DFT results

zirconium tantalum carbide ZrTa₂C₃ [P6₃/mmc], Hᵢ by r2SCAN → binding energy of one added H atom -1.14 eV, volume that one added H atom takes up 1.8 Å³, change of the cell's net moment with one H atom added 0.00 μB